PET-OMAD-S (machine-learned potential) predicts that SnPt2Ti2Si in P-4m2 has a lowest optical phonon at the zone centre (negative if imaginary) of 99.78 cm⁻¹. SevenNet-l3i5 (machine-learned potential) predicts that LaNiAl3 in I-4m2 has a lowest optical phonon at the zone centre (negative if imaginary) of 67.57 cm⁻¹. HSE06+D3(BJ) predicts that AuNCO in Cmcm (on the lattice of AgNCO) has a lowest optical phonon at the zone centre (negative if imaginary) of 49.39 cm⁻¹. r2SCAN+D3(BJ)-ATM predicts that ecandrewsite (TiZnO3) (biaxially strained by +2.4% in the (0001) plane, cell otherwise fixed) has a lowest optical phonon at the zone centre (negative if imaginary) of 121.3 cm⁻¹, a mean electronic relative permittivity of 5.344, a long-wavelength refractive index (mean over directions) of 2.312 and a birefringence (extraordinary less ordinary index) of -0.259. rev-vdW-DF2 predicts that antifluorite Li2Te (under biaxial strain of -1.5% in the (001) plane) has a lowest optical phonon at the zone centre (negative if imaginary) of 256.1 cm⁻¹. DFT (r2SCAN) gives LiPt4Cd3 in I4/mmm (lattice fixed to that of Cd3Pt4In) a lowest optical phonon at the zone centre (negative if imaginary) of 58.75 cm⁻¹. CHGNet 0.3.0 (machine-learned potential) gives chalcopyrite InCuTe2 a lowest optical phonon at the zone centre (negative if imaginary) of 16.37 cm⁻¹. DFT (PBEsol) predicts that Ga5In2P4As3 in Cm has a lowest optical phonon at the zone centre (negative if imaginary) of 50.00 cm⁻¹.